Simulation summary

Q: What does r²SCAN give for Mg at the Ga position adjacent to a Be interstitial defect (Mg_Ga–Beᵢ) in wurtzite gallium nitride (space group P6₃mc) (charge +1, Cs symmetry, local vibrational mode: the 5th highest of 8, in a phonon gap)?
A: The angle between the c axis and the displacement of the defect Be atom is 35 deg.